## monoclinic Sr2Co2CP2 in #12
r²SCAN results
EFG Vzz (Sr): 2.52 ×10²¹ V/m²
asymmetry parameter η of the Sr EFG tensor: 0.83
Sr quadrupolar coupling magnitude: 18.6 MHz
highest nuclear quadrupole resonance frequency of strontium: 2.92 MHz
EFG Vzz (Co): 3.40 ×10²¹ V/m²
asymmetry parameter η of the Co EFG tensor: 0.16

## rhombohedral SrRhZnIn in #160
r²SCAN results
EFG Vzz (Sr): -5.85 ×10²¹ V/m²
asymmetry parameter η of the Sr EFG tensor: 0.00
Sr quadrupolar coupling magnitude: 43.1 MHz
highest nuclear quadrupole resonance frequency of strontium: 7.19 MHz
EFG Vzz (Rh): 2.37 ×10²¹ V/m²
asymmetry parameter η of the Rh EFG tensor: 0.00

## monoclinic ZnSiP in #12
r²SCAN results
EFG Vzz (P): 6.09 ×10²¹ V/m²
asymmetry parameter η of the P EFG tensor: 0.15

## monoclinic Li4RuTcO6 in #5
r²SCAN results
EFG Vzz (Ru): 16.0 ×10²¹ V/m²
asymmetry parameter η of the Ru EFG tensor: 0.11
Ru quadrupolar coupling magnitude: 178 MHz
highest nuclear quadrupole resonance frequency of ruthenium: 53.4 MHz
EFG Vzz (Tc): -4.53 ×10²¹ V/m²
asymmetry parameter η of the Tc EFG tensor: 0.87

## V5Mo4Cr2 in P-1
r²SCAN results
EFG Vzz (Cr): 0.68 ×10²¹ V/m²
asymmetry parameter η of the Cr EFG tensor: 0.27
Cr quadrupolar coupling magnitude: 2.48 MHz
highest nuclear quadrupole resonance frequency of chromium: 1.25 MHz

## triclinic Li2PbPaCl8 in #2
r2SCAN+rVV10 results
EFG Vzz (Li): 0.092 ×10²¹ V/m²
asymmetry parameter η of the Li EFG tensor: 0.32
Li quadrupolar coupling magnitude: 0.089 MHz
highest nuclear quadrupole resonance frequency of lithium: 0.045 MHz
EFG Vzz (Pb): -20.6 ×10²¹ V/m²
asymmetry parameter η of the Pb EFG tensor: 0.83

## tetragonal BaZn2Si2 in #139
r²SCAN results
EFG Vzz (Ba): 5.83 ×10²¹ V/m²
asymmetry parameter η of the Ba EFG tensor: 0.00
Ba quadrupolar coupling magnitude: 33.3 MHz
highest nuclear quadrupole resonance frequency of barium: 16.6 MHz
EFG Vzz (Zn): -1.97 ×10²¹ V/m²
asymmetry parameter η of the Zn EFG tensor: 0.00

## tetragonal Ca4Cd3In in #139
r²SCAN results
EFG Vzz (Ca): -0.35 ×10²¹ V/m²
asymmetry parameter η of the Ca EFG tensor: 0.94
Ca quadrupolar coupling magnitude: 0.343 MHz
highest nuclear quadrupole resonance frequency of calcium: 0.067 MHz
EFG Vzz (In): 2.15 ×10²¹ V/m²
asymmetry parameter η of the In EFG tensor: 0.00

## trigonal InSbCl6 in #143
r2SCAN+rVV10 results
EFG Vzz (In): 0.52 ×10²¹ V/m²
asymmetry parameter η of the In EFG tensor: 0.00
In quadrupolar coupling magnitude: 9.74 MHz
highest nuclear quadrupole resonance frequency of indium: 1.62 MHz
EFG Vzz (Sb): 1.65 ×10²¹ V/m²
asymmetry parameter η of the Sb EFG tensor: 0.00

## tetragonal NiAgZn6 in #123
r²SCAN results
EFG Vzz (Ni): -0.21 ×10²¹ V/m²
asymmetry parameter η of the Ni EFG tensor: 0.00
Ni quadrupolar coupling magnitude: 0.840 MHz
highest nuclear quadrupole resonance frequency of nickel: 0.420 MHz
EFG Vzz (Ag): 0.79 ×10²¹ V/m²
asymmetry parameter η of the Ag EFG tensor: 0.00

## Y2AlS in Cmcm
r²SCAN results
EFG Vzz (Al): 0.31 ×10²¹ V/m²
asymmetry parameter η of the Al EFG tensor: 0.22
Al quadrupolar coupling magnitude: 1.11 MHz
highest nuclear quadrupole resonance frequency of aluminum: 0.329 MHz
EFG Vzz (S): -3.34 ×10²¹ V/m²
asymmetry parameter η of the S EFG tensor: 0.17

## rhombohedral TlBi(SO4)2 in #148
r²SCAN results
EFG Vzz (S): -3.03 ×10²¹ V/m²
asymmetry parameter η of the S EFG tensor: 0.00
S quadrupolar coupling magnitude: 5.09 MHz
highest nuclear quadrupole resonance frequency of sulfur: 2.54 MHz

## tetragonal TiNiRhSn in #119
r²SCAN results
EFG Vzz (Ti): 1.05 ×10²¹ V/m²
asymmetry parameter η of the Ti EFG tensor: 0.00
Ti quadrupolar coupling magnitude: 6.25 MHz
highest nuclear quadrupole resonance frequency of titanium: 1.34 MHz
EFG Vzz (Ni): -4.22 ×10²¹ V/m²
asymmetry parameter η of the Ni EFG tensor: 0.00

## orthorhombic SrZn4Ga2 in #65
r²SCAN results
EFG Vzz (Sr): 1.60 ×10²¹ V/m²
asymmetry parameter η of the Sr EFG tensor: 0.37
Sr quadrupolar coupling magnitude: 11.8 MHz
highest nuclear quadrupole resonance frequency of strontium: 1.94 MHz
EFG Vzz (Ga): 3.15 ×10²¹ V/m²
asymmetry parameter η of the Ga EFG tensor: 0.22

## monoclinic V6P2N in #12
r²SCAN results
EFG Vzz (P): -1.95 ×10²¹ V/m²
asymmetry parameter η of the P EFG tensor: 0.83
EFG Vzz (N): -0.50 ×10²¹ V/m²
asymmetry parameter η of the N EFG tensor: 0.71
N quadrupolar coupling magnitude: 0.246 MHz
highest nuclear quadrupole resonance frequency of nitrogen: 0.228 MHz

## trigonal NaCaVCl6 in #163
r2SCAN+U+rVV10 results
EFG Vzz (Na): 0.00 ×10²¹ V/m²
EFG Vzz (Ca): 1.28 ×10²¹ V/m²
asymmetry parameter η of the Ca EFG tensor: 0.00
Ca quadrupolar coupling magnitude: 1.27 MHz
highest nuclear quadrupole resonance frequency of calcium: 0.271 MHz
EFG Vzz (V): 7.33 ×10²¹ V/m²

## rhombohedral Ba2NiPo3O12 in #166
r²SCAN results
EFG Vzz (Ba): -1.21 ×10²¹ V/m²
asymmetry parameter η of the Ba EFG tensor: 0.73
Ba quadrupolar coupling magnitude: 6.92 MHz
highest nuclear quadrupole resonance frequency of barium: 3.75 MHz
EFG Vzz (Ni): -2.10 ×10²¹ V/m²
asymmetry parameter η of the Ni EFG tensor: 0.39

## trigonal RaSr2As2 in #164
r2SCAN+rVV10 results
EFG Vzz (As): 1.90 ×10²¹ V/m²
asymmetry parameter η of the As EFG tensor: 0.00
As quadrupolar coupling magnitude: 14.3 MHz
highest nuclear quadrupole resonance frequency of arsenic: 7.15 MHz

## monoclinic Zr2FeAs in #11
r²SCAN results
EFG Vzz (Fe): 4.27 ×10²¹ V/m²
asymmetry parameter η of the Fe EFG tensor: 0.64
EFG Vzz (As): -1.25 ×10²¹ V/m²
asymmetry parameter η of the As EFG tensor: 0.88
As quadrupolar coupling magnitude: 9.43 MHz
highest nuclear quadrupole resonance frequency of arsenic: 5.29 MHz

## triclinic RbCo(SO4)2 in #2
r2SCAN+U results
EFG Vzz (Rb): 4.10 ×10²¹ V/m²
asymmetry parameter η of the Rb EFG tensor: 0.03
Rb quadrupolar coupling magnitude: 13.2 MHz
highest nuclear quadrupole resonance frequency of rubidium: 6.62 MHz
EFG Vzz (Co): 17.9 ×10²¹ V/m²
asymmetry parameter η of the Co EFG tensor: 0.23

## Ba2CdZnAs2F2 in P-4m2
r²SCAN results
EFG Vzz (Zn): -0.66 ×10²¹ V/m²
asymmetry parameter η of the Zn EFG tensor: 0.00
Zn quadrupolar coupling magnitude: 1.94 MHz
highest nuclear quadrupole resonance frequency of zinc: 0.583 MHz
EFG Vzz (As): -2.18 ×10²¹ V/m²
asymmetry parameter η of the As EFG tensor: 0.89

## monoclinic Sr3Zn2Ga2 in #12
r²SCAN results
EFG Vzz (Zn): -6.30 ×10²¹ V/m²
asymmetry parameter η of the Zn EFG tensor: 0.87
Zn quadrupolar coupling magnitude: 18.6 MHz
highest nuclear quadrupole resonance frequency of zinc: 5.03 MHz
EFG Vzz (Ga): 3.47 ×10²¹ V/m²
asymmetry parameter η of the Ga EFG tensor: 0.14

## YScCr2B8 in Pmc21
r²SCAN results
EFG Vzz (Y): -3.22 ×10²¹ V/m²
asymmetry parameter η of the Y EFG tensor: 0.52
EFG Vzz (Sc): -1.54 ×10²¹ V/m²
asymmetry parameter η of the Sc EFG tensor: 0.42
Sc quadrupolar coupling magnitude: 8.20 MHz
highest nuclear quadrupole resonance frequency of scandium: 1.73 MHz

## cubic MgZn7 in #225
r²SCAN results
EFG Vzz (Mg): 0.00 ×10²¹ V/m²